| Formula | Symmetry | Method | Calculated smallest same-k valence-to-conduction gap with SOC [eV] |
|---|---|---|---|
| Rb3YSb2O6 | P-3m1 | DFT (r2SCAN) | 3.45 |